First-principles data

When K3BiOsVO8 in P1, no. 1 is calculated with a learned potential, on a structure that the potential relaxed and DFT didn't, the mean atomic volume of the structure optimised with a machine-learned potential and not with DFT is 16.15 Å3/atom, the ΔEf with both energy and relaxation from an ML potential instead of DFT is -1.734 eV/atom and the ΔE_MLIP vs. competing phases (MLIP-relaxed, not DFT-relaxed) is 86 meV per atom.